Q: What does B3LYP-D4/C-PCM give for wet-etch cleavage of the Ge–O bond of Ge(GeH3)3–OGeH3 (Ge native-oxide cluster model) by HF2⁻(aq) (1 M etchant, 3 more waters treated explicitly, associative channel) (remark: this method missed its lab check)?
A: The Gibbs energy rise at 25 °C (between the two points that set ωB97M-V's barrier) is 70.3 kJ/mol.

Task: estimate the RPBE on rescaled r2SCAN geometries result for a B_i center in Al3Ni2 in P-3m1 (minimum-energy position, for B2H6 decomposing to dissolved B and free H2) (remark: not checked against measurements; the lowest interstitial has a host atom off its site, which may take a high barrier to reach; in the undisturbed crystal it would dissolve less, bind to vacancies more strongly and perhaps move faster).
Answer: solution energy (without zero-point energy) 1.88 eV and solution energy (with zero-point energy from r2SCAN) 1.50 eV

Q: What does harmonic transition-state theory on rev-vdW-DF2 give for SiH2I2* dissociating to SiHI2* + H* on Ni/Si-terminated NiSi(111) at 1.3 iPr-amd/nm² (1.54 nm² cell, iPr-amd: N,N'-diisopropylacetamidinate) (remark: this method missed its lab check on clean surfaces' barriers)?
A: The log10 of the backward rate constant in s⁻¹ (300 °C, per site at unit coverages) is 1.3.

Q: What does PBEsol on HSE06 geometries give for an O vacancy with added F (charge -1; 2.1 Å into the amorphous Si4O5N2 from the interface; nearest its centre are Si at 0.5 Å, O at 1.5 Å and O at 1.5 Å) in a stack of Si4O5N2/Si(001) interface (remark: atoms' shifts narrowly missed their lab check; one small model of the interface)?
A: The initial-state Si 2p binding-energy shift caused by the defect (one atom 0.5 Å from the defect's centre) is -0.09 eV, the initial-state O 1s binding-energy shift caused by the defect (one atom 1.5 Å from the defect's centre, the lower in value of 2 sorts there) is -0.21 eV, the initial-state O 1s binding-energy shift caused by the defect (one atom 1.5 Å from the defect's centre, the higher in value of 2 sorts there) is -0.15 eV, the initial-state N 1s binding-energy shift caused by the defect (one atom 2.0 Å from the defect's centre) is -0.28 eV, the initial-state Si 2p binding-energy shift caused by the defect (one atom 3.0 Å from the defect's centre) is -0.19 eV and the initial-state Si 2p binding-energy shift caused by the defect (one atom 3.1 Å from the defect's centre) is -0.21 eV.

Q: What does r2SCAN+rVV10 give for a loss peak (mostly the Si-H stretch of SiH2 bonded to N and O) in the infrared difference spectrum (after less before, reacting groups only, field normal to the surface, 20 cm-1 line width) of the step O-SiH2(NEt2)* + H2O → O-SiH2(OH)* + HNEt2 (earlier: SiH2(NEt2)2 binds at O-H and loses NEt2 as HNEt2) on amorphous InGaZnO4 surface carrying 6.9 × 10¹⁴ OH/cm² (cell area 1.2 nm²) (remark: such values missed their lab check in r2SCAN+rVV10; one small patch, and a learned potential made the glass; the product may have lower forms)?
A: The harmonic wavenumber is 2133 cm-1.

Q: What does PBEsol + non-self-consistent spin-orbit coupling on rescaled r2SCAN geometries give for a free-standing (100) slab, 0.73 nm thick, of AlPt in P2_13 (6 atomic planes, top and bottom Al/Pt-terminated and truncated 0.92 Å above the next Al/Pt plane, ordered F adatoms on the top face at a coverage of 4.2 nm⁻², 300 K, in-plane transport along the less conducting <100> axis) (remark: not checked against measurements)?
A: The ballistic conductance per width is 3.32 G₀/nm, the ballistic conductance per cross-sectional area is 0.352 ×10¹⁵ S/m², the ratio to the bulk's ballistic conductance per area is 1.78, the ratio to the bulk's conductivity (at the same constant relaxation time) is 1.78 and the ratio to the clean film's ballistic conductance (along the same crystal direction) is 0.788.

Task: estimate the HSE06 on r2SCAN geometries result for AlSb:Be (F-43m, N_Be = 5.4×10²⁰ cm⁻³, 3.12% of Al sites) (neutral dopant repeated periodically, cell clamped at the dopant-free r2SCAN+rVV10 lattice, SO coupling ignored) (remark: not checked against measurements).
Answer: dopant scattering potential for holes (rms matrix element times cell volume, between states 0.51 Å⁻¹ apart and 0.21 eV from the band edge) 31 eV Å³

Task: estimate the r2SCAN ΔSCF on r2SCAN+rVV10 geometries result for an O atom (in C5H5MgO3; bonded to 2 O) of the adsorbed product of the step O-Mg(C5H5)* + O3 → O-Mg(C5H5O3)* (earlier: MgCp2 binds at O-H and loses Cp as CpH) on OH-terminated MgO(111) with a bridging OH density of 13.1 nm⁻² (at a coverage of 1.09/nm²) (remark: not checked against measurements; the product may have lower forms).
Answer: initial-state part of the O 1s shift (relative to O bonded to 2 O in gaseous O3) -7.60 eV

Task: estimate the r2SCAN+rVV10 result for one Ne atom on free-standing monolayer 1H-MoS2 with two neighbouring S vacancies in the upper face (remark: bonds of the sheet break open; new bonds form within the sheet).
Answer: zero-point correction to the energy relative to the free gas (at the transition state for passing through) 0.042 eV

Task: estimate the HSE06 on r2SCAN+rVV10 geometries result for non-centrosymmetric orthorhombic Pca21 Hf0.5Zr0.5O2 with S on 6.25% of the anion positions (cell and ions relaxed to zero stress, single Hf16Zr16O60S4 SQS cell) (remark: not checked against measurements).
Answer: computed band gap (counting any defect levels) 3.79 eV

Q: What does DFT (PBEsol) give for an ordered alloy with sulfur at a site fraction x = 1/16 on the copper sublattice of Cu (copper) in Fm-3m (Cu15S, no net charge, symmetry Im-3m, stretched along [110], other stresses zero) (remark: not checked against measurements; earlier instabilities weren't tested)?
A: The ideal tensile strength (first peak of the true stress) is 4.48 GPa, the engineering tensile strain at the peak stress is 7.5 % and the change in the ideal tensile strength from the pure host's is -21.0 %.

Q: What does ωB97M-V without VV10//ωB97X-D3(BJ) give for gaseous Y(NH2)(NEtMe)2 (name: amidobis(ethylmethylamido)yttrium) (remark: not checked against measurements)?
A: The mean static electronic polarizability is 21.9 Å³.